Calculated properties

crystal, space group, case, functional, result
Ti₃S₃Se₂Te, #146, at 2 GPa, HSE06+D3(BJ), N(E) within ~0.2 eV of EF 0.158 states/eV per atom
Hg₄SSe₂Te, #12, -, r2SCAN, N(E) within ~0.2 eV of EF 0.393 states/eV per atom
Rh₂Cu₃, #139, at 16 GPa, rev-vdW-DF2+SOC, N(E) within ~0.2 eV of EF 1.258 states/eV per atom; maximum atom-resolved spin moment 0.210 μ_B; largest orbital moment magnitude on any atom 0.016 μ_B
Hf₂NbCN₂, #107, -, vdW-DF3-opt1, N(E) within ~0.2 eV of EF 0.297 states/eV per atom
Y3Ni2Au, P4/mmm, -, HSE06, N(E) within ~0.2 eV of EF 0.534 states/eV per atom
PtPdSi₄, #123, at 5 GPa, HISS, N(E) within ~0.2 eV of EF 0.159 states/eV per atom
Nb₂CrRu, #225, -, vdW-DF-C09, N(E) within ~0.2 eV of EF 0.513 states/eV per atom
YScCu2Ge2, P3m1, -, PBEsol, N(E) within ~0.2 eV of EF 0.208 states/eV per atom; GH 71.64 GPa; modulus of elasticity (Hill average) 175.5 GPa; C11 221.5 GPa; C12 77.28 GPa; C13 59.47 GPa